Computed values

Calculations on a surface Rh atom (bonded to 9 Rh, and to C of the adsorbate; 0.1 Å above the adsorbate-free surface's top heavy atom) beside the adsorbed product of the step SiMe3* → SiMe2* + Me* (earlier: SiMe3(NMe2) dissociates at its bond to NMe2) on bare Rh(111) (coverage 1.01 per nm²) with r2SCAN+rVV10 (remark: the product may have lower forms) yield a shortest Rh–Rh bond length of 2.66 angstrom, a longest Rh–Rh bond length of 2.77 angstrom and a Rh(surface)-C(adsorbate) bond distance of 2.07 angstrom.